When CH$_3$C(CH)NC(CH$_3$)(O)O* dissociation into CH$_3$C(CH)N* and CH$_3$C(O)O* on Cu(111) is calculated with r²SCAN+rVV10//rev-vdW-DF2 (remark: not checked against measurements), the reaction energy (each species adsorbed separately) is -0.77 eV.

We ran transition-state theory on RPBE//r²SCAN+rVV10 on the reaction PH3(g) → PH2* + H* (dissociative adsorption) at the two atoms of one dimer (bare Ge and bare Ge) on 2×1-reconstructed clean Si(001) (2.36 nm² cell) (remark: r2SCAN+rVV10 missed its lab check on barriers) and found that its log10 of the rate of crossing the barrier in s⁻¹ (from the gas at 1 Torr, per free site, 400 °C) is -1.0, its log10 of the rate of crossing the barrier in s⁻¹ (from the gas at 1 Torr, per free site, 600 °C) is -0.2, its log10 of the rate of crossing the barrier in s⁻¹ (from the gas at 1 Torr, per free site, 800 °C) is 0.4 and its log10 of the rate of crossing the barrier in s⁻¹ (from the gas at 1 Torr, per free site, 1000 °C) is 0.8.

We ran B3LYP-D4/C-PCM on the second transition state in the aqueous cleavage of the Si-O bond of SiF3-OAs(OH)2 (a cluster model of arsenic-doped oxide) by water (3 further explicit waters, in pure water, associative path; at this point: H transfer) and found that its Si-O distance (bond to the leaving group) is 1.648 Å and its magnitude of the imaginary frequency is 488 cm-1.

When nitrogen substituting for oxygen in amorphous indium zinc oxide with In:Zn = 1:1 (at an O site originally bonded to Zn at 1.96 Å, In at 2.09 Å, In at 2.14 Å, Zn at 2.22 Å) is calculated with DD-PBE0 (remark: a learned potential made the glass; not checked against measurements, and a related check on crystals missed; a single hole may be bound too weakly; one site in one model), the transition level below conduction band (0/-1) is 0.47 eV and the transition level above valence band (0/-1) is 2.26 eV.